DFT results

With r²SCAN, we obtain for V2W5C2N5 (P3m1) a density of states within about 0.4 eV of the Fermi level of 0.318 states/eV per atom.

With TASK, we obtain for rhodium replacing germanium in LiNbO3-type ZnGeO3 (25% Rh doping) a net spin moment of the cell of 0.999 μB and a largest spin moment on one atom of 0.560 μB.

With PET-OMat-S (machine-learned potential), we obtain for the Mn-Fe-Ni compound Mn2Fe3Ni2 (C2/m) (remark: not the ground state) a shear modulus (Hill average) of 68.54 GPa, a Young's modulus (Hill average) of 159.8 GPa, a Poisson's ratio (Hill average) of 0.166, a longitudinal speed of sound in a polycrystal of 4.518 km/s, a transverse speed of sound in a polycrystal of 2.859 km/s and an elastic Debye temperature of 418.9 K.

With PET-MAD-S 1.6 (machine-learned potential), we obtain for a neutral aluminum vacancy defect (site 2 of 5) in ordered LaGa0.5Al3.5 (P-4m2) (30-atom simulation cell, with respect to the elemental phases) a defect formation energy of 0.87 eV.

With HSE06, we obtain for PbSnSSe (P21/m) (remark: doubtful: the cell's symmetry or starting geometry may have kept it from a lower structure) a computed widest gap near the Fermi level of 0.909 eV and a computed gap between filled and empty levels of 0.909 eV.

With PET-OMat-S (machine-learned potential), we obtain for the Ag-Al compound Ag4Al5 (I4/mmm) an elastic constant C11 of 88.84 GPa, an elastic constant C12 of 101.2 GPa, an elastic constant C13 of 71.12 GPa, an elastic constant C33 of 119.5 GPa and an elastic constant C44 of -0.26 GPa.

Calculations on the (110) facet of Hf3SiN (Cmcm) (6.4 Å thin film) with HSE06 yield a computed band gap of 0.00 eV.

Calculations on Pb6SbSnS8 (P1) (distant dopant pair) with HSE06 (remark: doubtful: it includes the strain energy of another functional's geometry) yield an interaction energy of the pair (negative for attraction) of -0.189 eV.

With r²SCAN, we obtain for aluminum replacing oxygen (site 3 of 9) in barium ruthenium oxide (Ba2Ru7O18) (P-1) (site fraction 1/18) a substitution energy of -0.16 eV.

Calculations on yttrium replacing lanthanum (12-fold site) in lanthanum oxide (La4O) (R-3m) (site fraction 1/28) with PBEsol yield a lattice constant a of 7.199 Å, a lattice constant c of 8.846 Å, a mean distance from the doped site to its 12 nearest neighbours of 3.605 Å and a change in volume per atom of -0.047 %.

With HISS, we obtain for the Co-Pt-Al compound CoPt2Al4 (C2/m) a computed band gap of 0.00 eV.

With r²SCAN, we obtain for a neutral sulfur vacancy defect (site 1 of 3) in ordered CsYS1.5Te0.5 (P3m1) (32-atom simulation cell) a net spin moment of the cell of 0.000 μB and a largest spin moment on one atom of 0.000 μB.

With HSE06, we obtain for the (11-20) facet of LiYPo2 (R-3m) (13.1 Å thin film) an ionization potential of 5.01 eV.

Calculations on a neutral Te vacancy (next to 2 Be and 2 Zn) in BeZn6S4Te3 (Cm) (28-atom cell) with HSE06 yield a computed widest gap near the Fermi level of 1.731 eV and a computed gap between filled and empty levels of 1.731 eV.

Calculations on yttrium scandium antimonide (Y4ScSb5) (I4/m) with SevenNet-l3i5 (machine-learned potential) yield an elastic constant C44 of 15.27 GPa, a Poisson's ratio (Hill average) of 0.301, a longitudinal speed of sound in a polycrystal of 4.122 km/s, a transverse speed of sound in a polycrystal of 2.201 km/s and an elastic Debye temperature of 238.1 K.

With r2SCAN+D3(BJ)-ATM, we obtain for a neutral Te vacancy (site 3 of 4) in Hf4ZrSe6Te4 (P3m1) (45-atom cell) a density of states within about 0.4 eV of the Fermi level of 0.272 states/eV per atom.